Relaxed structures from a DFT study of Ru(EtCp)2 adsorbed on fluorinated α-Al2O3(0001), with 15.3 bridging F per nm²

They can include metastable forms and reference structures, such as a clean host or a free molecule. Learned potentials proposed many of the starting structures, and made any amorphous part.

A slab (Al42C14F42H18O42Ru), relaxed in r2SCAN+rVV10 with the first 28 atoms held:
159
Lattice="12.5758 0 0 -6.2879 10.891 0 0 0 30" pbc="T T F"
F 10.91 0.639 5
F 1.387 1.123 5.001
F 3.873 1.349 5.001
F 6.419 2.195 5.001
F 9.472 2.679 5
F -0.618 2.905 5
F 1.928 3.751 5
F 4.981 4.235 5
F 7.466 4.461 5
F -2.563 5.307 5
F 0.489 5.791 5
F 2.975 6.017 5
F 5.521 6.863 5
F -4.002 7.347 5
F -1.516 7.573 5
F 1.03 8.419 5.001
F 4.082 8.903 5
F 6.568 9.129 5
F -3.462 9.975 5
F -0.409 10.459 5
F 2.077 10.684 5
Al 5.391 1.038 5.824
Al 0.899 2.593 5.824
Al 8.984 4.149 5.824
Al 4.492 5.705 5.824
Al 0.001 7.261 5.824
Al -4.49 8.817 5.824
Al 3.594 10.373 5.824
Al 2.696 0.519 6.153
Al 10.78 2.075 6.152
Al 6.289 3.631 6.153
Al 1.798 5.186 6.152
Al -2.694 6.742 6.152
Al 5.391 8.298 6.152
Al 0.899 9.854 6.153
O 4.28 0.076 7.066
O 6.778 0.557 7.066
O 9.605 0.924 7.065
O -0.211 1.632 7.065
O 2.287 2.112 7.066
O 5.114 2.48 7.066
O 7.872 3.189 7.065
O 10.372 3.668 7.064
O 0.623 4.036 7.065
O 3.382 4.744 7.066
O 5.88 5.224 7.066
O 8.706 5.592 7.066
O -1.109 6.3 7.065
O 1.389 6.78 7.066
O 4.215 7.147 7.066
O 6.975 7.856 7.066
O -3.102 8.336 7.066
O -0.276 8.704 7.066
O 2.483 9.411 7.066
O 4.982 9.891 7.065
O -4.767 10.259 7.066
Al 0.001 0 7.878
Al 8.086 1.557 7.882
Al 3.595 3.112 7.882
Al -0.897 4.668 7.879
Al 7.187 6.224 7.882
Al 2.696 7.779 7.882
Al -1.795 9.335 7.882
Al 5.391 1.038 8.426
Al 0.901 2.594 8.424
Al 8.983 4.151 8.424
Al 4.493 5.705 8.426
Al 0.001 7.261 8.426
Al -4.49 8.817 8.426
Al 3.593 10.372 8.425
O 8.361 0.112 9.242
O 11.19 0.482 9.237
O 1.115 0.962 9.241
O 3.871 1.669 9.243
O 6.697 2.038 9.244
O 9.195 2.517 9.236
O -0.62 3.225 9.237
O 2.207 3.594 9.242
O 4.706 4.073 9.243
O 7.464 4.781 9.242
O -2.284 5.152 9.239
O 0.216 5.629 9.242
O 2.973 6.336 9.243
O 5.8 6.706 9.242
O 8.299 7.185 9.243
O -1.519 7.892 9.242
O 1.308 8.261 9.242
O 3.808 8.741 9.242
O 6.566 9.448 9.241
O -3.184 9.818 9.243
O -0.684 10.296 9.243
Al 10.78 2.076 10.149
Al 2.697 0.519 10.164
Al 6.29 3.631 10.163
Al 1.798 5.186 10.164
Al -2.694 6.742 10.163
Al 5.392 8.298 10.161
Al 0.898 9.854 10.162
Al 0.004 0.003 10.472
Al 8.085 1.555 10.479
Al 3.595 3.112 10.478
Al -0.895 4.668 10.474
Al 7.188 6.223 10.48
Al 2.697 7.778 10.479
Al -1.796 9.335 10.478
F 7.058 0.399 11.314
F 9.607 1.243 11.296
F -0.484 1.475 11.303
F 2.566 1.957 11.313
F 5.11 2.798 11.313
F 7.603 3.026 11.31
F -1.937 3.514 11.293
F 0.618 4.35 11.307
F 3.108 4.58 11.312
F 6.159 5.068 11.312
F 8.704 5.907 11.311
F -1.382 6.136 11.31
F 1.667 6.623 11.312
F 4.213 7.47 11.312
F 6.703 7.694 11.31
F -2.825 8.18 11.312
F -0.281 9.022 11.313
F 2.208 9.248 11.309
F 5.263 9.74 11.306
F -4.773 10.581 11.313
F -2.282 10.803 11.313
H 3.626 10.483 12.973
H 9.307 3.319 13.325
H -0.286 0.714 13.736
H -1.214 4.673 13.651
H -0.692 2.988 13.751
H 6.457 9.122 13.761
H 6.856 2.443 14.026
C 3.521 10.416 14.041
C 8.975 3.108 14.329
C -0.708 3.941 14.283
H 1.401 9.74 14.302
H -4.704 10.045 14.281
H 0.322 4.274 14.419
C 6.844 9.784 14.539
C 12.261 0.146 14.669
C 7.674 2.647 14.7
C 2.345 10.018 14.746
C 4.553 10.701 14.992
Ru 9.151 1.165 15.325
H 0.095 0.803 15.443
C 9.761 3.264 15.516
H 6.857 9.223 15.475
C -1.423 3.809 15.621
C 7.645 2.517 16.121
H -1.471 4.796 16.099
C 2.642 10.054 16.143
H -0.841 3.177 16.298
C 4.001 10.472 16.293
C 8.93 2.892 16.622
H 6.803 2.192 16.713
H 1.962 9.807 16.944
H 4.528 10.593 17.228
H 9.226 2.907 17.66

A slab (Al42C14F42H18O42Ru), relaxed in r2SCAN+rVV10 with the first 28 atoms held:
159
Lattice="12.5758 0 0 -6.2879 10.891 0 0 0 30" pbc="T T F"
F 10.91 0.639 5
F 1.387 1.123 5.001
F 3.873 1.349 5.001
F 6.419 2.195 5.001
F 9.472 2.679 5
F -0.618 2.905 5
F 1.928 3.751 5
F 4.981 4.235 5
F 7.466 4.461 5
F -2.563 5.307 5
F 0.489 5.791 5
F 2.975 6.017 5
F 5.521 6.863 5
F -4.002 7.347 5
F -1.516 7.573 5
F 1.03 8.419 5.001
F 4.082 8.903 5
F 6.568 9.129 5
F -3.462 9.975 5
F -0.409 10.459 5
F 2.077 10.684 5
Al 5.391 1.038 5.824
Al 0.899 2.593 5.824
Al 8.984 4.149 5.824
Al 4.492 5.705 5.824
Al 0.001 7.261 5.824
Al -4.49 8.817 5.824
Al 3.594 10.373 5.824
Al 2.696 0.519 6.153
Al 10.78 2.074 6.152
Al 6.289 3.631 6.153
Al 1.797 5.186 6.152
Al -2.694 6.742 6.152
Al 5.39 8.298 6.152
Al 0.899 9.854 6.152
O 4.28 0.077 7.065
O 6.779 0.556 7.066
O 9.605 0.924 7.066
O -0.211 1.632 7.066
O 2.287 2.112 7.066
O 5.113 2.48 7.067
O 7.873 3.188 7.066
O 10.372 3.667 7.065
O 0.622 4.035 7.066
O 3.382 4.744 7.066
O 5.88 5.224 7.066
O 8.707 5.591 7.065
O -1.109 6.299 7.065
O 1.389 6.779 7.066
O 4.215 7.148 7.066
O 6.974 7.856 7.065
O -3.103 8.336 7.064
O -0.276 8.704 7.065
O 2.484 9.412 7.066
O 4.982 9.892 7.066
O -4.768 10.259 7.066
Al 0.001 0 7.881
Al 8.085 1.556 7.883
Al 3.594 3.112 7.882
Al -0.898 4.667 7.881
Al 7.187 6.224 7.88
Al 2.696 7.78 7.881
Al -1.795 9.336 7.879
Al 5.391 1.038 8.426
Al 0.9 2.593 8.426
Al 8.983 4.148 8.425
Al 4.492 5.705 8.426
Al 0.002 7.26 8.424
Al -4.491 8.818 8.425
Al 3.594 10.373 8.425
O 8.363 0.113 9.242
O 11.189 0.482 9.242
O 1.113 0.962 9.243
O 3.871 1.669 9.243
O 6.698 2.038 9.243
O 9.197 2.517 9.242
O -0.62 3.224 9.243
O 2.206 3.594 9.243
O 4.706 4.073 9.243
O 7.462 4.78 9.241
O -2.285 5.148 9.239
O 0.215 5.629 9.242
O 2.973 6.336 9.243
O 5.799 6.707 9.242
O 8.298 7.185 9.237
O -1.52 7.892 9.236
O 1.309 8.261 9.24
O 3.808 8.741 9.242
O 6.565 9.449 9.242
O -3.184 9.819 9.241
O -0.684 10.296 9.241
Al 2.697 0.519 10.164
Al 10.78 2.074 10.162
Al 6.29 3.631 10.165
Al 1.798 5.186 10.163
Al -2.694 6.742 10.152
Al 5.391 8.299 10.163
Al 0.9 9.854 10.161
Al 0.002 0.001 10.477
Al 8.085 1.556 10.48
Al 3.595 3.112 10.479
Al -0.897 4.668 10.478
Al 7.185 6.224 10.475
Al 2.698 7.78 10.477
Al -1.796 9.335 10.473
F 7.054 0.399 11.309
F 9.601 1.243 11.312
F -0.485 1.469 11.311
F 2.567 1.956 11.312
F 5.11 2.798 11.312
F 7.602 3.026 11.311
F -1.927 3.512 11.308
F 0.617 4.358 11.315
F 3.108 4.58 11.312
F 6.16 5.07 11.312
F 8.705 5.905 11.297
F -1.385 6.141 11.303
F 1.667 6.625 11.31
F 4.213 7.466 11.311
F 6.705 7.695 11.308
F -2.831 8.18 11.302
F -0.28 9.01 11.299
F 2.21 9.248 11.311
F 5.261 9.737 11.312
F -4.771 10.577 11.312
F -2.279 10.801 11.313
H 9.471 4.565 13.18
H 0.083 6.394 13.341
H -3.956 7.262 13.566
H -1.685 8.511 13.578
H 0.679 9.429 13.736
H 7.098 6.467 13.916
H -0.537 10.705 13.87
C 9.404 4.633 14.253
C -0.023 6.438 14.415
C 8.021 6.842 14.38
C -0.136 9.811 14.352
C -1.221 8.747 14.54
H 10.45 2.774 14.937
H 7.21 8.79 14.868
C 8.759 5.685 14.981
H 1.005 4.573 15.116
C -0.672 7.493 15.135
C 9.916 3.679 15.184
H -2.014 9.142 15.179
H 0.286 10.104 15.315
C 0.471 5.481 15.353
C 7.665 7.938 15.376
Ru -1.698 5.604 15.532
H -4.021 8.288 15.902
H 6.955 7.578 16.123
C 8.882 5.367 16.373
C 9.593 4.134 16.498
C -0.568 7.176 16.528
C 0.133 5.939 16.663
H 8.5 5.958 17.191
H -0.952 7.78 17.337
H 9.841 3.637 17.423
H 0.368 5.439 17.59
